Relaxed structures from a DFT study of the aqueous cleavage of the Si-Si bond of SiF3-Si(OH)3 (a cluster model of silicon) by HF2⁻; 3 further explicit waters

They can include metastable forms and fragments. Learned potentials proposed many of the starting structures.

The reactants' complex (5 F, 10 H, 6 O and 2 Si atoms, charge -1, singlet), relaxed in B3LYP-D4 in a continuum of water:
23
pbc="F F F"
O 0.84 0.837 -0.455
Si -0.759 0.599 -0.713
O -1.718 1.827 -0.252
O -1.013 0.329 -2.292
Si -1.315 -1.314 0.524
F -0.612 -1.411 1.966
F -0.85 -2.664 -0.224
F -2.878 -1.553 0.809
F -2.305 1.397 2.202
F -0.45 1.643 3.518
O 0.575 -1.475 -3.433
O 2.454 -1.215 -1.455
O 1.7 1.423 1.958
H 1.167 1.085 0.467
H -2.007 1.789 0.705
H -0.444 -0.348 -2.763
H -1.347 1.522 2.894
H 0.17 -2.356 -3.414
H 1.3 -1.508 -2.759
H 2.445 -1.934 -0.805
H 1.965 -0.478 -1.023
H 2.159 2.277 1.981
H 0.925 1.528 2.562

The products' complex (5 F, 10 H, 6 O and 2 Si atoms, charge -1, singlet), relaxed in B3LYP-D4 in a continuum of water:
23
pbc="F F F"
O -0.897 0.984 2.33
Si -2.037 0.44 1.283
O -1.847 1.212 -0.166
O -1.965 -1.183 1.065
Si 2.002 -1.183 0.275
F 1.412 -0.104 1.473
F 3.423 -0.286 0.191
F 2.612 -2.219 1.445
F 0.479 -1.977 0.287
F 2.494 -2.181 -0.987
O -1.095 -0.492 -2.176
O 1.3 -0.025 -1.025
O 0.628 2.454 -0.464
H 0.019 0.689 2.127
H -1.695 0.639 -0.957
H -1.097 -1.555 0.787
H -1.495 -1.375 -2.115
H -1.166 -0.238 -3.11
H -3.344 0.773 1.864
H 0.456 -0.311 -1.466
H 1.15 0.934 -0.755
H -0.306 2.204 -0.281
H 0.967 2.801 0.376

An intermediate (5 F, 10 H, 6 O and 2 Si atoms, charge -1, singlet), relaxed in B3LYP-D4 in a continuum of water:
23
pbc="F F F"
O 1.267 1.686 -0.238
Si 0.847 0.43 -1.213
O -0.804 0.284 -1.228
O 1.431 0.914 -2.684
Si 1.714 -1.669 -0.643
F 0.797 -2.966 -0.224
F 3.321 -1.99 -0.591
F 1.786 -1.237 1.061
F 1.649 -2.147 -2.288
F -0.305 1.894 1.916
O -2.041 -1.344 0.634
O -0.357 -0.43 2.386
O -2.167 2.233 0.016
H 0.752 1.805 0.598
H -1.341 1.06 -0.903
H 1.554 0.218 -3.348
H -0.347 0.671 2.198
H -1.889 -2.287 0.468
H -1.649 -0.877 -0.142
H 0.499 -0.772 2.021
H -1.066 -0.825 1.768
H -1.551 2.223 0.788
H -2.1 3.127 -0.352

An intermediate (5 F, 10 H, 6 O and 2 Si atoms, charge -1, singlet), relaxed in B3LYP-D4 in a continuum of water:
23
pbc="F F F"
O 1.67 0.051 -0.899
Si 0.358 -0.319 -1.856
O -0.203 1.036 -2.596
O 0.843 -1.216 -3.16
Si -1.202 -1.465 -0.533
F -2.5 -0.661 -1.292
F 0.092 -2.313 0.269
F -1.749 -0.981 0.937
F -1.457 2.74 -0.921
F -1.811 -2.915 -1.008
O 1.177 0.949 1.693
O 0.772 -1.555 2.813
O -1.079 2.258 1.389
H 2.388 0.568 -1.299
H -0.669 1.689 -2.027
H 1.255 -2.076 -2.99
H 1.05 0.102 2.183
H 1.415 0.662 0.783
H -0.214 1.752 1.528
H 1.603 -1.988 3.059
H 0.536 -1.936 1.941
H -0.993 3.08 1.897
H -1.279 2.536 0.088

An intermediate (5 F, 10 H, 6 O and 2 Si atoms, charge -1, singlet), relaxed in B3LYP-D4 in a continuum of water:
23
pbc="F F F"
O 0.595 -1.499 1.343
Si -0.262 -1.41 -0.113
O -0.585 -3.026 -0.427
O -1.693 -0.706 0.423
Si 0.791 -0.351 -1.977
F 1.599 0.344 -3.299
F 2.125 -1.416 -1.727
F 1.595 0.849 -0.932
F -0.512 0.783 -2.224
F 0.027 -1.485 -3.024
O 0.703 0.748 2.849
O 0.514 2.306 0.841
O -1.797 1.963 -0.16
H 1.446 -1.963 1.316
H -0.686 -3.232 -1.369
H -2.151 -1.125 1.17
H -1.449 1.744 -1.052
H -0.072 0.774 3.432
H 0.656 -0.126 2.379
H 1.015 1.781 0.14
H 0.567 1.73 1.7
H -1.959 1.058 0.202
H -0.469 2.259 0.507

An intermediate (5 F, 10 H, 6 O and 2 Si atoms, charge -1, singlet), relaxed in B3LYP-D4 in a continuum of water:
23
pbc="F F F"
O 0.26 0.804 1.469
Si -0.305 -0.525 0.604
O -0.429 0.125 -1.034
O -1.902 -0.593 1.04
Si 1.041 -2.508 0.775
F 2.043 -3.863 0.968
F 0.819 -2.406 2.48
F -0.338 -3.516 0.629
F 1.27 -2.609 -0.957
F 2.412 -1.463 0.871
O -1.556 2.343 -1.403
O 1.452 -0.564 -2.607
O -0.884 3.274 1.026
H 1.224 0.862 1.566
H 0.33 -0.054 -1.709
H -2.393 0.234 1.174
H 2.265 -0.045 -2.504
H -2.516 2.24 -1.5
H -1.418 2.788 -0.522
H -0.91 1.037 -1.225
H 1.599 -1.396 -2.096
H -1.604 3.413 1.661
H -0.461 2.425 1.296

An intermediate (5 F, 10 H, 6 O and 2 Si atoms, charge -1, singlet), relaxed in B3LYP-D4 in a continuum of water:
23
pbc="F F F"
O 0.464 -0.777 1.984
Si -0.674 -2.028 1.644
O -1.408 -1.248 0.078
O -1.857 -1.356 2.681
Si 1.849 1.089 -1.403
F 3.088 1.8 -2.17
F 0.329 1.51 -1.816
F 1.857 2.28 -0.218
F 2.168 -0.039 -0.269
F 1.803 -0.134 -2.57
O -1.925 1.315 0.04
O -0.291 -1.932 -2.217
O -0.041 1.897 1.909
H 1.259 -0.805 1.428
H -1.623 -0.252 0.062
H -2.581 -1.962 2.895
H 0.057 -2.836 -2.164
H -1.31 1.626 0.757
H -1.482 1.598 -0.777
H -0.973 -1.498 -0.795
H 0.488 -1.37 -2.405
H 0.664 2.193 1.306
H 0.139 0.928 2.023
